Computed values

We ran HISS on Ga substituting for As near the interface of HfO2 on GaAs(110) (3.1 Å into the GaAs from interface 1, the upper (110) face of GaAs against HfO2, at a site bonded to 4 Ga, Fermi level at the VBM of GaAs, against α-Ga and grey As) (remark: one site in one model; includes a wider rearrangement of the stack; not converged with the cell's size; a hybrid's energy for a metal is a doubtful reference; not checked against measurements) and found that its E_form(q = +2) is 1.71 eV. We ran r²SCAN on a Ga dangling bond with three N back-bonds plus an added F atom near the interface between Si3N4 and the polar faces of Al0.25Ga0.75N (within Al0.25Ga0.75N at 0.6 Å from interface 1, formed by Si3N4 and the metal-polar (0001) surface of Al0.25Ga0.75N) (remark: one site in one model; the site was built around H, so may be tight; a lower structure may be missing; the passivant also bonds to other atoms; not checked against measurements) and found that its energy of reaction for passivation, with the atomic chemical potential fixed by F2 molecules and E_F at the centre of the Al0.25Ga0.75N band gap (negative if energy is released) is -4.75 eV and its ΔE_pass for HF → 1/2 H2 passivation (exothermic < 0), E_F at midgap of Al0.25Ga0.75N is -1.93 eV. We ran RPBE on a single Zr adatom at an A step (with a square microfacet) of Ti(0001) (remark: the same calculation in r2SCAN+rVV10 missed its lab check on barriers) and found that its migration barrier along the step bottom, by hopping is 0.401 eV, its energy barrier for an adatom at the upper step edge to hop down to the lower terrace is 1.395 eV and its activation energy for step descent via the exchange mechanism, starting at the upper edge is 0.564 eV. When P_{In} in zinc-blende indium monophosphide (F-43m) (charge 0, C3v symmetry, local vibrational mode: the highest of 6, 2-fold degenerate) is calculated with PBEsol at r²SCAN's lattice, the harmonic frequency calculated in the 64-atom host supercell with one k-point is 384 1/cm. We ran r²SCAN+rVV10 on an Al atom (bonded to 4 Cl) of intact adsorbed Al2Cl6 on hydroxylated α-Al2O3(0001) (15.3 bridging OH/nm²) (0.73 nm⁻² coverage) (remark: partly dissociated, with a bond stretched by over 18%) and found that its minimum Al–Cl bond length is 2.09 Å, its largest bond length d(Al–Cl) is 2.25 Å and its height relative to the topmost heavy atom of the surface before adsorption is 3.7 Å. When the recoil ejection of Cl from the surface of AlN(0001), with NH2 on three in four of the top Al atoms and NH3 on the rest, then modified (NH2 replaced by Cl: 1.0 per nm²) (outward normal impulse on the chlorine atom, bound to 1 surface aluminum atom and recessed 0.22 Å from the highest atom, recoil energy 6.736 eV, one trajectory in a 1.00 nm² cell at 0 K) is calculated with r²SCAN molecular dynamics, the outward normal displacement of Cl at t = 8.78 fs is 0.52 Å, the outward normal displacement of Cl at t = 17.78 fs is 1.04 Å, the outward normal displacement of Cl at t = 26.78 fs is 1.53 Å, the outward normal displacement of Cl at t = 37.28 fs is 2.07 Å, the outward normal displacement of Cl at t = 46.28 fs is 2.51 Å and the outward normal displacement of Cl at t = 58.28 fs is 3.06 Å. We ran r²SCAN on the (H_{i} + O_{Se}) complex in 2H-tungsten(IV) selenide (P6_3/mmc) (2H polytype, at the measured lattice, charge +1, C3v symmetry, local vibrational mode: the 3rd highest of 4) and found that its mode kinetic energy fraction on the defect O is 0.88, its mode kinetic energy fraction on the defect H is 0.06 and its tilt of the defect O atom's oscillation direction away from the c-axis is 0 °. We ran PBEsol ΔSCF on r²SCAN+rVV10 geometries on a C atom (in C2H5; bonded to 3 H and C) of reacted AlEt3 (split into C4H10AlF (with F from the slab, on F) and C2H5 (on Si)) on F-terminated Si(100)-(2×1) (one F per dimer atom) (0.85 nm⁻² coverage) (remark: its lab check passed, but had no case like this; other products may be lower) and found that its C 1s core ionization energy (relative to the vacuum level of the surface with no adsorbate, calibrated using one experimental peak) is 290.31 eV. When the band of the antisymmetric Ru-C stretch of C bonded to two C and four Ru (mixed with the antisymmetric Ru-C stretch of CH bonded to two C and two Ru; one mode per cell) at the reacting site after the step RuCp2 → C10H9Ru* + H* (RuCp2 dissociates at a C-H bond of a ring) on bare Ru(0001) (1.0 nm² cell) is calculated with r²SCAN+rVV10 (remark: not checked against measurements; the product may have lower forms), the IR intensity per cell from the dynamic dipole normal to the surface is 2.5 km/mol. We ran r²SCAN+rVV10//rev-vdW-DF2 on CHCHCCHCHCHCCH* dissociation into CHCCHCHCHCCH* and CH* on Rh(100) (remark: the same calculation in rev-vdW-DF2 missed its lab check) and found that its transition-state energy relative to the adsorbed reactant is 1.18 eV. We ran r²SCAN+rVV10 on the band of the O-H stretch of OH bonded to Hf and Zr (one mode per cell) at the reacting site after the step Zr-O-H* + Hf(NMe2)4 → Zr-O-Hf(NMe2)3* + HNMe2 (earlier: ZrCl4 binds at O-H and loses Cl as HCl, then H2O replaces the grafted group's Cl with OH, releasing HCl (three times)) on α-cristobalite SiO2(101) with 4.9 single silanols per nm² (1.6 nm² cell) (remark: the product may have lower forms) and found that its mean bond length ⟨r⟩ of the stretching bonds is 0.960 Å and its k_∥ (Cartesian, interatomic, along the bond) is 50.2 eV/Å². We ran TASK on the Ga vacancy-2H complex in the near-interface region of Al2O3 on GaN(0001) (0.8 Å from the Al2O3/Ga-face GaN(0001) interface (interface 1), on the GaN side) (remark: one site in one model; one charge is only metastable; a broken-symmetry spin state; the same calculation in HSE06 missed its lab check) and found that its ε(+1/0) − E_VBM, GaN is -0.43 eV. When a shorted capacitor of polar (Pca21) Hf0.5Zr0.5O2 (001) between Mo(110) electrodes (8 cation planes thick, ordered alloy, bcc Mo strained to fit the film, single domain, polarization counted from cubic fluorite, with Si in place of all the outermost cations at its top interface, polarized away from the top interface) is calculated with PBEsol on r²SCAN+rVV10 geometries (remark: not checked against measurements), the n-type Schottky barrier shift at the top interface with respect to the stoichiometric case is 0.12 eV. We ran r²SCAN on tungsten-doped anatase TiO2 (I41/amd), 6.25% Ti-site substitution, 1.8×10²¹ cm⁻³ (periodically repeated neutral dopants, lattice constants fixed at the undoped r2SCAN values, no SOC) (remark: the same calculation in HSE06 missed its lab check) and found that its c-axis optical effective mass of the undoped host at the same electron density in the rigid-band approximation is 19.5 m0 and its in-plane (⊥ c) electron optical mass for the rigid-band host at equal carrier concentration is 1.01 m0. We ran r²SCAN with HSE06 band edges on B_{O} in tetragonal ZrSiO4 (zirconium(IV) silicate) (I4_1/amd) (remark: an unsure finite-size correction; the host's gap may be too narrow) and found that its (5+/3+) defect level above the top of the valence band is 2.68 eV and its (5+/3+) defect level below the bottom of the conduction band is 3.77 eV. We ran optB86b-vdW on a ZrS2-supported HfSSe layer (S-Hf-Se bottom to top) in AbC AbC registry (stacking notation starts at the bottom, capitals mark anions, common in-plane lattice imposed on the layers) (remark: not checked against measurements) and found that its calculated bandgap is 0.43 eV. We ran RPBE//r²SCAN+rVV10 on the initially bare TiO2-terminated tetragonal SrTiO3(001) surface with 2 Cl in place of each of 7.4 O per nm² (1.21 nm^2 surface supercell) (remark: a rebuilt layer, which a real surface needn't reach) and found that its vacuum potential energy step change from the unmodified surface, relative to the deep-slab potential is 1.29 eV. When an O atom (bonded to 3 Ga; 2.96 Å from the defect) at an O vacancy (charge 0; the missing O was bonded to 2 Ga and 1 Zn; nearest metals Zn at 1.3 Å, Ga at 1.5 Å, Ga at 2.9 Å, Ga at 3.2 Å and Ga at 3.3 Å) in amorphous mixed oxide of indium, gallium and zinc in the atomic proportions 1:4:1 is calculated with HSE06 on r²SCAN geometries (remark: such values missed their lab check; a learned potential made the glass), the oxygen-17 quadrupolar coupling C_Q is 6.15 MHz. We ran RPBE ΔSCF on r²SCAN+rVV10 geometries on a C atom (bonded to 3 H and C) of intact adsorbed (1,5-cyclooctadiene)(ethylcyclopentadienyl)iridium on adsorbate-free Ir(111) (0.63 nm⁻² coverage) (remark: not checked against measurements; partly dissociated, with a bond stretched by over 18%; a charge-transfer final state, so the main line may lie higher) and found that its core-level C 1s binding-energy shift (relative to C bonded to 3 H and C in gaseous Ir(EtCp)(cod), after adding the adsorbate-free surface's work function) is -0.25 eV. When interstitial Mo in a-SiCN:H with 21 at.% H (+2 charge state, Fermi level at the middle of the gap, averaged over supercells using the most stable site in each) is calculated with PBEsol on r²SCAN geometries (remark: not checked against measurements; the glass is a bond-switching model; the guest binds to a flaw of the glass in some cells; the glass settled further in some cells), the insertion energy relative to bulk Mo is 3.49 eV and the solution energy relative to a free Mo atom is -3.63 eV. When B_{Be} in bromellite (beryllium monoxide) (net magnetization 1 μB (q = 0), 0 μB (q = -1)) is calculated with DD-r²SCAN + one-dimensional multiphonon theory with HSE06 coupling (remark: one charge is never the lowest (negative U); such values missed their lab check badly, and real capture can be far faster), the direct multiphonon electron capture cross-section at 300 K, charge state 0 is 1.3e-15 cm². When solid Os(C5H4Br)(C5H5) (C5H4Br has SMILES Brc1ccc[cH-]1) (molecular crystal, space group P21/m, 2 formula units per primitive cell, hypothetical packing copied from the Ru analogue) is calculated with rev-vdW-DF2 (remark: this method missed its lab check on differences between like compounds), the change in zero-point vibrational energy (ZPVE) upon sublimation is -2.7 kJ mol⁻¹. We ran binary-encounter-Bethe (BEB) theory on G0W0 levels//ωB97X-D3(BJ) on gaseous ZnH(hmds) (name: (bis(trimethylsilyl)amido)hydridozinc) (remark: not checked against measurements) and found that its electron energy at the peak of the ionisation cross section is 72 eV. When Ca on Sb's site in BiSbTe3 (P2/m) (an ordered alloy, in the growth that favours it most, with chemical potentials relative to the elements of -3.83 eV for Ca and -0.33 eV for Sb) is calculated with r²SCAN+rVV10 with HSE06 band edges (remark: an unsure finite-size correction; not checked against measurements), the E_form at the VBM (q = -1) is 0.54 eV and the energy of defect formation with the Fermi level at the gap centre is 0.24 eV. We ran DD-PBE0 on HSE06 geometries on Hg_{Si} in zinc-blende SiGe (an ordered alloy, charge -1, spin 1/2, about Cs symmetry, nucleus: Hg with 4 Ge at 2.50 to 2.63 Å, part of the defect, 2.63 Å from the atom with the most spin) (remark: sensitive to the k-mesh; the isotropic part lacks core polarization) and found that its isotropic hyperfine constant a_iso of mercury-199 is -208 MHz and its anisotropic ¹⁹⁹Hg hyperfine constant b (A∥ = a + 2b) is 119 MHz. When oxygen vacancy near the a-La2O3/a-SiO2 interface (6.1 Å into the amorphous La2O3 from interface 1, total charge +2, reaction: H in the O vacancy + H on a nearby anion → the vacancy + H2) is calculated with r²SCAN (remark: one path at one site in one model; the end is hardly a minimum; not checked against measurements), the reverse barrier is 0.01 eV and the reaction energy (negative = exothermic) is 1.08 eV. We ran r²SCAN on the (N_{O} + Hf_{Zr}) complex in monoclinic zirconium(IV) oxide (charge +4, at a 3-fold site of O, C1 symmetry, local vibrational mode: the highest of 2) (remark: its lab check passed, but had no case like this) and found that its harmonic ¹⁴N → ¹⁵N isotope shift for the defect N atom is -22.6 1/cm. When Rh_{Mg} in normal spinel magnesium aluminium oxide is calculated with DD-RSH-CAM (remark: less sure for a partly filled d or f shell; the host's gap may be too wide), the (3+/2+) defect level above the top of the valence band is 1.60 eV, the (3+/2+) defect level below the bottom of the conduction band is 7.63 eV, the (2+/1+) defect level above the top of the valence band is 2.14 eV, the (2+/1+) defect level below the bottom of the conduction band is 7.09 eV, the (1+/0) defect level above the top of the valence band is 3.05 eV and the donor ionization energy (1+/0) is 6.18 eV. We ran TASK on r²SCAN+rVV10 geometries on Zr-doped 2H-WSe2 (P63/mmc) with 4.17% of W sites substituted (6.7×10²⁰ cm⁻³) (bulk layered structure, periodically repeated neutral impurities, r2SCAN+rVV10 lattice of the pure host, spin-orbit coupling not included) (remark: not checked against measurements; its carriers are neither clearly free nor bound) and found that its doping-induced shift of the lowest level of the split conduction band edge is -0.025 eV, its spectral weight of the lowest level of the split conduction band edge is 32 %, its conduction band edge shift ΔE_c on doping (second-lowest split level) is 0.072 eV and its spectral weight of the second-lowest sublevel of the split CBM is 62 %. When an O vacancy in a stack of monoclinic HfO2(010) between Mo(110) electrodes (6.6 Å from the electrode's outer plane at interface 2, in the monoclinic HfO2, at a site bonded to 4 Hf, 9.4×10¹³ per cm²) is calculated with HSE (remark: one site in one model; only metastable here; not checked against measurements), the formation energy with the electron reservoir at the electrode Fermi level and O2 molecules as the atomic reservoir is 6.43 eV, the energy change on transferring O from this site to an interstitial site within the gate metal (negative if favorable) is 5.95 eV and the ΔE for O transfer from this site to the nearest interface (negative = exothermic) is 1.71 eV. We ran DD-r²SCAN + one-dimensional multiphonon theory with HSE06 coupling on W_{i} in m-hafnium(IV) oxide (net magnetization 1 μB (q = +3), 0 μB (q = +2)) (remark: other routes probably dominate; such values missed their lab check badly, and real capture can be far faster) and found that its direct multiphonon electron capture cross-section at 300 K, charge state +3 is 1.4e-23 cm². When a free-standing 1.03 nm thick (100) film of OsSi (Pm-3m) (7 atomic layers, both faces Si-terminated, 300 K, current along [010]) is calculated with PBEsol + non-self-consistent spin-orbit coupling on rescaled r²SCAN geometries (remark: not checked against measurements; functionals differ widely on its moments), the width-normalised Sharvin conductance G_Sh/W is 11.3 G₀/nm, the ballistic conductance per unit area is 0.855 ×10¹⁵ S/m², the ballistic conductance per unit area relative to bulk is 2.41 and the electrical conductivity normalized to the bulk value for the same constant relaxation time is 1.06.